Calculated properties

## a-InGaZnO4 at a low density of 5.24 g/cm³, Ga atom (bonded to 4 O at 1.82 to 1.87 Å) (the 2nd highest in coupling of 3 such), pristine, quenched model 4
LAK on r²SCAN geometries results
remark: such values missed their lab check; a learned potential made the glass
quadrupole coupling C_Q of ⁷¹Ga: 14.0 MHz